With transition-state theory on rev-vdW-DF2//r²SCAN+rVV10, we obtain for MoO2Cl2 adsorbed on a full inhibitor layer of pyridine (bound by pyridine → pyridine*; 2.1 per nm²) on amorphous SiO2 with 4.1 OH/nm² (1.45 nm² cell, gas at 10 Pa) (remark: not checked against measurements; one patch of a glass that a learned potential made; the slab has a lower form; with estimated vibrations) a log10 of the equilibrium site occupancy (fraction of sites) by the intact molecule at 400 °C, neglecting reactions of -7.0.